First-principles data

At the DFT (LDA) level, Hf2CrN3 (P-6m2) (at 4 GPa) shows a lattice constant a of 2.902 Å, a lattice constant c of 8.270 Å, a density of 12.42 g/cm³, a mean distance to the nearest neighbour of 2.137 Å and a mean distance from the Hf site to its 6 nearest neighbours of 2.228 Å.
According to PBE+D3(BJ), gamma-InSe (R3m) (-1.6% uniaxial strain parallel to [11-20]) has a lattice constant a of 4.035 Å, a lattice constant c of 25.01 Å, a density of 5.533 g/cm³, a mean distance to the nearest neighbour of 2.653 Å, a shortest distance from In to its first shell of neighbours of 2.653 Å and a longest distance from In to its first shell of neighbours of 2.792 Å. In the lab, unstrained InSe (rhombohedral, R3m) shows a density of 5.59 g/cm³. In the lab, unstrained InSe (γ-3R, R3m) shows a = 4, c = 24.946 Å (single crystal).